Calculated properties

When the (010) surface of ZrMnGe [Pnma] (7.4 Å film) is calculated with vdW-DF-C09, the average DOS within approximately ±0.2 eV of the Fermi level is 0.855 states/eV per atom, the spin polarisation near the Fermi level is -2.31 % and the maximum local spin moment is 3.405 μB.

When the (11-20) rhombohedral Ba2PtCu surface [R3m, rhombohedral] (film 4.4 angstroms in thickness) is calculated with DFT-HSE06, the average DOS within approximately ±0.2 eV of the Fermi level is 0.804 states/eV per atom.

We ran r2SCAN-L on tetragonal Ti4NbRu5 [P4/mmm, tetragonal] and found that its average DOS within approximately ±0.2 eV of the Fermi level is 0.406 states/eV per atom.

When the (10-10) hexagonal ScRuSi surface [P-62m, hexagonal] (film 11.9 angstroms in thickness) is calculated with r2SCAN+SOC, the average DOS within approximately ±0.2 eV of the Fermi level is 0.448 states/eV per atom.

We ran DFT-HSE06 on trigonal BaRuPtO6 [P312, trigonal] and found that its average DOS within approximately ±0.2 eV of the Fermi level is 0.278 states/eV per atom, its spin polarisation near the Fermi level is 99.99 % and its maximum local spin moment is 1.502 μB.

When an isolated sheet of trigonal CoTeS [P3m1, trigonal] (2L) is calculated with r2SCAN+rVV10, the average DOS within approximately ±0.2 eV of the Fermi level is 0.466 states/eV per atom.

We ran DFT-PBEsol on the (001) A15 Fe surface [Pm-3n, cubic] (film 7.2 angstroms in thickness) and found that its average DOS within approximately ±0.2 eV of the Fermi level is 1.103 states/eV per atom, its spin polarisation near the Fermi level is 3.00 % and its maximum local spin moment is 2.905 μB.

We ran SCAN+rVV10 on the (101) tetragonal Nb4NiP surface [P4/mcc, tetragonal] (film 7.7 angstroms in thickness) and found that its average DOS within approximately ±0.2 eV of the Fermi level is 0.944 states/eV per atom.